Computed values

Q: What does DFT-HSE06 give for tetragonal Pt₂NbMn in P4/mmm, No. 123?
A: The V/N is 15.5 Å³/atom.

Q: What does PBEsol0 give for Bi4As2SeS3 in Cm?
A: The computed E_gap is 1.13 eV.